Computed values

compound  symmetry  system  functional  result
ordered Sr₀.₅Ca₀.₅CoN  #115  temperature: 300  Boltzmann equation in r2SCAN  mean phonon Γ/ω (r2SCAN, 300 K) 1.0 %; relative coherence contribution to the lattice thermal conductivity at room temperature (BTE, r2SCAN) 1.35 %
LaMnBiO  #129  temperature: 300  Boltzmann equation in r2SCAN  mean phonon Γ/ω (r2SCAN, 300 K) 1.8 %; relative coherence contribution to the lattice thermal conductivity at room temperature (BTE, r2SCAN) 2.00 %
Tl2MgNiAl14F48  R3m  temperature: 300  Boltzmann equation in r2SCAN  mean phonon Γ/ω (r2SCAN, 300 K) 1.9 %; relative coherence contribution to the lattice thermal conductivity at room temperature (BTE, r2SCAN) 31.35 %
CsInO₂  #61  temperature: 300  Boltzmann equation in r2SCAN  mean phonon Γ/ω (r2SCAN, 300 K) 16.6 %
LaBi₃Ge₃Se₉S₃  #161  temperature: 300  Boltzmann equation in r2SCAN  mean phonon Γ/ω (r2SCAN, 300 K) 3.9 %; proportion of the phonon thermal conductivity due to interband tunnelling at room temperature in r2SCAN 49 %
MgIn2P12N22  Pm  temperature: 300  Boltzmann equation in r2SCAN  mean phonon Γ/ω (r2SCAN, 300 K) 0.6 %; relative coherence contribution to the lattice thermal conductivity at room temperature (BTE, r2SCAN) 1.52 %
Ag₅Mn₄Ga₅CrTe₁₅  #8  temperature: 300  Boltzmann equation in r2SCAN  mean phonon Γ/ω (r2SCAN, 300 K) 3.0 %
Ba₃Ru₂O₁₀  #143  temperature: 300  Boltzmann equation in r2SCAN  mean phonon Γ/ω (r2SCAN, 300 K) 5.6 %; proportion of the phonon thermal conductivity due to interband tunnelling at room temperature in r2SCAN 54 %
RuOs₂GaAlSi₃  #2  temperature: 300  Boltzmann equation in r2SCAN  mean phonon Γ/ω (r2SCAN, 300 K) 1.1 %; relative coherence contribution to the lattice thermal conductivity at room temperature (BTE, r2SCAN) 8.74 %
Ca₃Bi₂O₈  #88  temperature: 300  Boltzmann equation in r2SCAN  mean phonon Γ/ω (r2SCAN, 300 K) 3.3 %; relative coherence contribution to the lattice thermal conductivity at room temperature (BTE, r2SCAN) 29.27 %
LuMn₄CuBe₉As₁₀  #8  temperature: 300  Boltzmann equation in r2SCAN  mean phonon Γ/ω (r2SCAN, 300 K) 2.4 %; relative coherence contribution to the lattice thermal conductivity at room temperature (BTE, r2SCAN) 19.69 %
ScBO₃  #14  temperature: 300  Boltzmann equation in r2SCAN  mean phonon Γ/ω (r2SCAN, 300 K) 6.8 %
CsReO₄  #62  temperature: 300  Boltzmann equation in r2SCAN  mean phonon Γ/ω (r2SCAN, 300 K) 60.5 %
Pb₇Mn₂Si₆O₂₁  #161  temperature: 300  Boltzmann equation in r2SCAN  mean phonon Γ/ω (r2SCAN, 300 K) 4.2 %; proportion of the phonon thermal conductivity due to interband tunnelling at room temperature in r2SCAN 45 %
CdO  Fm-3m  -  Boltzmann equation in r2SCAN  mean phonon Γ/ω (r2SCAN, 300 K) 5.6 %
PtSe  #135  temperature: 300  Boltzmann equation in r2SCAN  mean phonon Γ/ω (r2SCAN, 300 K) 0.4 %; proportion of the phonon thermal conductivity due to interband tunnelling at room temperature in r2SCAN 2.00 %
CuMgVO₄(OH)  #19  temperature: 300  Boltzmann equation in r2SCAN  mean phonon Γ/ω (r2SCAN, 300 K) 5.9 %; relative coherence contribution to the lattice thermal conductivity at room temperature (BTE, r2SCAN) 39.43 %
LiAgV₂Te₃  #186  temperature: 300  Boltzmann equation in r2SCAN  mean phonon Γ/ω (r2SCAN, 300 K) 3.2 %; proportion of the phonon thermal conductivity due to interband tunnelling at room temperature in r2SCAN 7.00 %
Ge₇Se  #10  temperature: 300  Boltzmann equation in r2SCAN  mean phonon Γ/ω (r2SCAN, 300 K) 0.5 %; relative coherence contribution to the lattice thermal conductivity at room temperature (BTE, r2SCAN) 2.45 %
Sr4PbO5  I4  temperature: 300  Boltzmann equation in r2SCAN  mean phonon Γ/ω (r2SCAN, 300 K) 8.6 %
Sm₃BiO₃  #136  temperature: 300  Boltzmann equation in r2SCAN  mean phonon Γ/ω (r2SCAN, 300 K) 14.7 %
Sr2AgHg2V3O12  I41/acd  temperature: 300  Boltzmann equation in r2SCAN  mean phonon Γ/ω (r2SCAN, 300 K) 9.6 %
TlAlGe₂O₆  #88  temperature: 300  Boltzmann equation in r2SCAN  mean phonon Γ/ω (r2SCAN, 300 K) 8.1 %
low-temperature 2H-BaMnO₃  -  temperature: 300  Boltzmann equation in r2SCAN  mean phonon Γ/ω (r2SCAN, 300 K) 2.5 %; relative coherence contribution to the lattice thermal conductivity at room temperature (BTE, r2SCAN) 6.34 %
Lu₅Y₅Pt₈Cu₂Sn₂Sb₈  #82  temperature: 300  Boltzmann equation in r2SCAN  mean phonon Γ/ω (r2SCAN, 300 K) 0.9 %
β-CdTeO3  Pnma  temperature: 300  Boltzmann equation in r2SCAN  mean phonon Γ/ω (r2SCAN, 300 K) 5.4 %; proportion of the phonon thermal conductivity due to interband tunnelling at room temperature in r2SCAN 47 %
ZnTcO₃  #29  temperature: 300  Boltzmann equation in r2SCAN  mean phonon Γ/ω (r2SCAN, 300 K) 3.2 %; relative coherence contribution to the lattice thermal conductivity at room temperature (BTE, r2SCAN) 21.70 %
LiVS₂  #157  -  Boltzmann equation in r2SCAN  mean phonon Γ/ω (r2SCAN, 300 K) 2.6 %
SrTeO₃  #60  temperature: 300  Boltzmann equation in r2SCAN  mean phonon Γ/ω (r2SCAN, 300 K) 6.5 %; proportion of the phonon thermal conductivity due to interband tunnelling at room temperature in r2SCAN 71 %
Be₂Ge₃O₈  #31  temperature: 300  Boltzmann equation in r2SCAN  mean phonon Γ/ω (r2SCAN, 300 K) 0.8 %; relative coherence contribution to the lattice thermal conductivity at room temperature (BTE, r2SCAN) 2.00 %
Ag₂In₂Mo₉S₁₁  #15  temperature: 300  Boltzmann equation in r2SCAN  mean phonon Γ/ω (r2SCAN, 300 K) 10.6 %
Ba5Co2N4  P4/ncc  temperature: 300  Boltzmann equation in r2SCAN  mean phonon Γ/ω (r2SCAN, 300 K) 6.7 %; proportion of the phonon thermal conductivity due to interband tunnelling at room temperature in r2SCAN 27 %